Calculations on K substituting for Sr in SrO2 [Cmcm] (1 in 12) with HSE (remark: doubtful: it includes the strain energy of another functional's geometry) yield a substitution energy of 4.33 eV. Calculations on an yttrium-for-palladium substitution (next to 5 Pd and 5 Ti) in Ti3Pd5 [No. 123] (sublattice concentration 1/20) with GGA-PBEsol yield a substitution energy of 1.44 eV. With MACE-MPA-0 (machine-learned potential), we obtain for Sn substituting for Zn in Ag3Zn2Al6 [R-3m] (1 in 8) a substitution energy of 0.58 eV. With GGA-PBEsol, we obtain for As substituting for Ge (next to 2 Ge and 8 Ti) in Ti4TaGe3 [C2/c] (1 in 12) (remark: doubtful: it relaxed to a cell whose proportions differ from the given one's by over 8%) a substitution energy of -0.34 eV. With r²SCAN, we obtain for a zirconium-for-strontium substitution in tetragonal SrRuO3 [No. 140] (sublattice concentration 1/8) (remark: doubtful) a substitution energy of -0.31 eV. With HSE, we obtain for a scandium-for-indium substitution in InAl2BN4 [No. 111] (sublattice concentration 1/8) (remark: doubtful: it includes the strain energy of another functional's geometry) a substitution energy of -3.23 eV. Calculations on a silver-for-titanium substitution in L12 TiAl3 [No. 221] (sublattice concentration 1/8) with BEEF-vdW yield a substitution energy of 2.08 eV. Calculations on an iodine-for-sulfur substitution (site 1 of 3) in Pb5CdS3Se3 [No. 25] (sublattice concentration 1/6) with GGA-PBEsol yield a substitution energy of 0.65 eV.